Task: estimate the PBEsol result for NaMg$_{2}$InSe$_{4}$ (#121).
Answer: m$_{h}$* (harmonic average over directions) 0.696 mₑ, polycrystalline shear modulus in the Voigt-Reuss-Hill approximation 10.58 GPa, isotropic Young's modulus in the Voigt–Reuss–Hill (VRH) scheme 29.09 GPa, c$_{11}$ 52.49 GPa and c$_{12}$ 33.75 GPa

Q: What does r2SCAN give for KNaCu$_{2}$S$_{2}$ (#44)?
A: The m$_{h}$* (harmonic average over directions) is 0.311 mₑ and the ΔE$_{mix}$ vs. P63/mmc KCuS and P63/mmc NaCuS is 23.54 meV/atom.